First-principles data

At the r²SCAN+D3(BJ) level, ZrTiBr8 (space group P2) shows a ΔE$_f$ of -1.69 eV per atom.

According to HSE, Ge4SiC3 (space group P3m1) has a ΔE$_f$ of 0.43 eV per atom.

According to PET-OMat-S (machine-learned potential), Pd$_2$Cu$_2$Zn (space group I4/mmm) has a ΔE$_f$ of -0.30 eV per atom.

At the SCAN level, Ba$_4$ZnAl (space group P4/mmm) (remark: doubtful: it includes the strain energy of another functional's geometry) shows a ΔE$_f$ of -0.14 eV per atom.

At the PBEsol+D3(BJ) level, K$_2$HOCl (space group P2$_1$/m) (remark: doubtful: it includes the strain energy of another functional's geometry) shows a ΔE$_f$ of -1.71 eV per atom.

At the optB88-vdW level, TaAlPt3 (space group Cmcm) (remark: doubtful: it includes the strain energy of another functional's geometry) shows a ΔE$_f$ of -0.78 eV per atom.

According to DFT-LDA, TaPd (space group P4/nmm) has a ΔE$_f$ of -0.38 eV per atom.

At the optPBE-vdW level, MgPtCuSn (space group F-43m) shows a ΔE$_f$ of -0.38 eV per atom.